DFT results

[PBE] Ni3Pd3FeMn (No. 99): lattice parameter a = 3.777 angstrom, lattice parameter c = 7.358 angstrom, density ρ = 9.587 g/cm^3, average nearest-neighbour interatomic distance = 2.575 angstrom